DFT results

r²SCAN+rVV10 predicts that Cs3TlCl6 (P21/c, #14) has an EFG tensor eigenvalue V_zz for Tl of 3.25 ×10²¹ V/m² and a thallium electric field gradient (EFG) asymmetry parameter of 0.18. r²SCAN+U gives Ti3GeO7 (P21/m) an EFG tensor eigenvalue V_zz for Ge of -25.6 ×10²¹ V/m², a germanium electric field gradient (EFG) asymmetry parameter of 0.10, a Ge NQCC (absolute value) of 121 MHz and a highest nuclear quadrupole resonance frequency of germanium of 20.2 MHz. r2SCAN gives silver thioantimonite (Ag3SbS3) (P21/c, #14) an EFG tensor eigenvalue V_zz for Sb of -25.0 ×10²¹ V/m², an antimony electric field gradient (EFG) asymmetry parameter of 0.27, a Sb NQCC (absolute value) of 329 MHz and a highest nuclear quadrupole resonance frequency of antimony of 97.3 MHz. r2SCAN predicts that Sc2TiGaN (P4/mmm, #123) has an EFG tensor eigenvalue V_zz for Sc of -6.92 ×10²¹ V/m², a scandium electric field gradient (EFG) asymmetry parameter of 0.21, a Sc NQCC (absolute value) of 36.8 MHz, a highest nuclear quadrupole resonance frequency of scandium of 7.85 MHz, an EFG tensor eigenvalue V_zz for Ti of -10.8 ×10²¹ V/m² and a titanium electric field gradient (EFG) asymmetry parameter of 0.00. r2SCAN gives GdAuSe2 (P-421m, #113) an EFG tensor eigenvalue V_zz for Gd of -6.51 ×10²¹ V/m², a gadolinium electric field gradient (EFG) asymmetry parameter of 0.65, a Gd NQCC (absolute value) of 200 MHz, a highest nuclear quadrupole resonance frequency of gadolinium of 107 MHz, an EFG tensor eigenvalue V_zz for Se of 18.7 ×10²¹ V/m² and a selenium electric field gradient (EFG) asymmetry parameter of 0.81. r2SCAN gives NiPSe (Pmn21, #31) an EFG tensor eigenvalue V_zz for P of 7.72 ×10²¹ V/m², a phosphorus electric field gradient (EFG) asymmetry parameter of 0.14, an EFG tensor eigenvalue V_zz for Ni of 2.36 ×10²¹ V/m², a nickel electric field gradient (EFG) asymmetry parameter of 0.23, a Ni NQCC (absolute value) of 9.24 MHz and a highest nuclear quadrupole resonance frequency of nickel of 4.66 MHz. r2SCAN gives ZnIn8Bi2 (Immm, #71) an EFG tensor eigenvalue V_zz for Zn of 3.12 ×10²¹ V/m², a zinc electric field gradient (EFG) asymmetry parameter of 0.72, a Zn NQCC (absolute value) of 9.22 MHz, a highest nuclear quadrupole resonance frequency of zinc of 2.55 MHz, an EFG tensor eigenvalue V_zz for Bi of 16.2 ×10²¹ V/m² and a bismuth electric field gradient (EFG) asymmetry parameter of 0.98. r2SCAN predicts that LaMgAu2Al2 (P-3m1, #164) has an EFG tensor eigenvalue V_zz for La of -4.61 ×10²¹ V/m², a lanthanum electric field gradient (EFG) asymmetry parameter of 0.00, a La NQCC (absolute value) of 22.9 MHz, a highest nuclear quadrupole resonance frequency of lanthanum of 4.92 MHz, an EFG tensor eigenvalue V_zz for Mg of 0.14 ×10²¹ V/m² and a magnesium electric field gradient (EFG) asymmetry parameter of 0.00.